Calculated properties

r2SCAN gives Be2Mn2Al3Ir5Se16 (P2/m) a K0 of 88 GPa.
r2SCAN predicts that Be2Zn7As6 (P21, monoclinic) has a K0 of 74 GPa.